DFT results

At the r2SCAN+rVV10 level, C<sub>11</sub>H<sub>9</sub>ClO<sub>4</sub> in P2<sub>1</sub> shows a VB1–VB2 splitting of 0.00 eV. At the r2SCAN+U level, the strontium manganese palladium oxide Sr<sub>2</sub>MnPdO<sub>6</sub> in R-3 shows a Curie point T<sub>c</sub> of 98 K, a T<sub>MFA</sub> of 116 K, a Curie-Weiss temperature θ<sub>CW</sub> of 116 K, a magnon band width of 36 meV, a spin-wave exchange stiffness D of 178 meV Å² and an exchange stiffness of 1.8 pJ/m. According to HSE06 hybrid DFT, Ba2ZnP2 in Cmc21 has a computed minimum direct band gap of 1.12 eV and a computed E<sub>g</sub> (with SOC) of 0.65 eV. According to r2SCAN meta-GGA, Sc2(TeO3)3 in Pnma has an a-axis hole effective mass of 1.2 m_0, a hole mass parallel to the c-axis of 28 m_0 and a hole mass along the b-axis of 32 m_0.